Calculated properties

Task: estimate the RPBE result for a single Ru adatom on the Co(0001) surface whose outermost layer is one-quarter Mn (remark: the program warned about an electronic state; functionals disagree on its spin; the added element's arrangement is assumed).
Answer: distance to the nearest Mn atom (at the easiest hop's saddle) 2.28 Å, height above the clean surface's outermost atom (at the easiest hop's saddle) 1.43 Å, Bader charge (at the easiest hop's saddle) -0.23 e and magnitude of its Hirshfeld spin moment (at the easiest hop's saddle) 1.35 μB

Q: What does ωB97X-D3(BJ) give for gaseous Rh(OH)⁻ (doublet, anion of: hydroxorhodium) (remark: a ground state's spin is unsure)?
A: The zero-point energy is 0.311 eV.